substoichiometric polar Pca2_1 Hf<sub>0.5</sub>Zr<sub>0.5</sub>O<sub>2</sub> with uncompensated oxygen vacancies occupying 1.56% of the O sublattice, (001) film, in-plane biaxial strain +2%, a single quasi-random Hf<sub>16</sub>Zr<sub>16</sub>O<sub>63</sub> configuration by DFT (LDA) (remark: not checked against measurements) → lattice parameter a 5.301 Å, cell parameter b 5.097 Å, c-axis lattice parameter 4.936 Å
amorphous InGaZnO_x (In/Ga/Zn molar ratio 1/1/2), O atom (of a hydroxyl; neighbours Ga at 1.97 Å (which has 5 O), Zn at 2.10 Å (4 O), Zn at 2.21 Å (4 O); H at 0.971 Å; 0.97 Å from the defect) at interstitial H (charge +1; as a hydroxyl; nearest metals Ga at 2.3 Å, Zn at 2.4 Å, Zn at 2.5 Å, Zn at 2.6 Å and In at 3.1 Å) by LAK with a full core hole on r2SCAN geometries (remark: such values missed their lab check; a learned potential made the glass) → O K-edge absorption onset shift relative to the same atom without the defect 1.42 eV, centre-of-gravity shift of the O K-edge absorption spectrum with respect to the same atom in the defect-free cell 0.44 eV